First-principles data

Formula	Symmetry	Case	Method	Remark	Result	experimental value
FeSe	P4/nmm	isolated sheet, N = 3 layers	revPBE	doubtful	density of states N(E) averaged over approximately EF ± 0.2 eV 0.737 states/eV per atom	-
ordered Sc0.75In0.25N	Pmmm	cadmium on the indium site (Cd_In), on 1 of 4 sublattice sites	MS2	doubtful: it includes the strain energy of another functional's geometry	ΔE_sub 1.84 eV	-
Te5Se	C2	-	PET-OMAD-S+D3(BJ) (machine-learned potential)	doubtful	ΔH_mix from the P3121 end members Te and Se -4.693 meV/atom	-
Sb2SeSTe	P2/m	-	PBE+D3(BJ)	-	B0 38 GPa	-
CV2	P-3m1	neutral vacancy on the vanadium sublattice (v_V), 27-site supercell, μ_V at the V-rich limit	WC	doubtful: it includes the strain energy of another functional's geometry	formation energy E_f 4.78 eV	-
CdSnS3	R32	hafnium on the tin site (Hf_Sn), on 1 of 6 sublattice sites	PBE	doubtful: it includes the strain energy of another functional's geometry	ΔE_sub -3.82 eV	-
Ru8Ge2BP	I4mm	-	optB86b-vdW	-	density of states N(E) averaged over approximately EF ± 0.4 eV 0.894 states/eV per atom	-
BiSb3Te6	-	isolated sheet	PBE	-	mixing energy relative to isostructural Sb2Te3 and Bi2Te3 sheets 3.246 meV/atom	-
MgZn2O3	P3m1	neutral vacancy on the oxygen sublattice (V_O) (site 2 of 6), 36-atom cell, μi = μi(pure element)	LDA	doubtful: it includes the strain energy of another functional's geometry	formation energy E_f 4.83 eV	-
TiVO4	Pmn21	-	HSE06+D3(BJ)-ATM	-	computed band gap 2.49 eV	-
GaAlPSb	R3m	Sn substituting for Ga, 1 in 7	PBEsol	-	density of states N(E) averaged over approximately EF ± 0.4 eV 0.153 states/eV per atom	-
Mg2Ag4SiGeTe8	C2	-	HSE06	doubtful: it includes the strain energy of another functional's geometry	mixing enthalpy with respect to I-4 MgAg2GeTe4 and I-4 MgAg2SiTe4 0.283 meV/atom	-
tetragonal WSi2 (110) surface	I4/mmm	thickness t = 9.0 Å	LDA	-	WF 4.57 eV	WSi2 (I4/mmm): work function 4.7 eV (approximate mid-value of reported values)
Cr3CoS4Br4	Amm2	isolated sheet, 1-layer	rev-vdW-DF2	-	mean nearest-neighbour (NN) spacing 2.368 Å; vertical height h between the lowest and highest atoms 5.605 Å; length of lattice vector a 4.631 Å; lattice parameter b 6.936 Å	-
Rb2KAsClF5	I4mm	-	PBEsol+D3(BJ)	doubtful: it includes the strain energy of another functional's geometry	heat of formation -2.41 eV atom⁻¹	-
ordered InTe0.5Se0.5	C2/m	-	LDA	doubtful: it includes the strain energy of another functional's geometry	heat of formation -0.35 eV atom⁻¹	-
InScO3 (10-10) surface	P63/mmc	thickness t = 9.0 Å	MACE-MPA-0+D3(BJ) (machine-learned potential)	-	specific surface energy 1.36 J/m^2	-
GaAl6PAs6	Imm2	neutral Ga interstitial, 28-atom cell, from the pure elements	PBE	-	formation energy E_f 2.62 eV	-
Hf3VO8	Cm	-	PET-OMat-S+D3(BJ) (machine-learned potential)	-	V/N 13.9 Å^3/atom	-
Ir3Pd	Pm-3m	-	MACE-MPA-0 (machine-learned potential)	-	heat of formation 0.16 eV atom⁻¹	-
SnGe2 (11-20) surface	P3m1	8.6 Å film with H-terminated surfaces	PBEsol	-	VBM depth below vacuum 4.45 eV	-
Zr2Ti2CrN5	Immm	(010) surface, 4.4 Å film	SevenNet-0 (machine-learned potential)	-	specific surface energy 1.18 J/m^2	-
SbFeO3	R3m	neutral Sb-on-Fe antisite, 30-atom cell	PBE	doubtful: the result may have an error that comes from the set-up or the analysis	mean outward relaxation of the nearest neighbours around the defect -0.029 Å	-
In4GaP3Sb2	R3m	-	PET-MAD-S 1.6 (machine-learned potential)	without LO-TO splitting	highest-frequency Γ mode without LO–TO splitting 324 cm^-1	-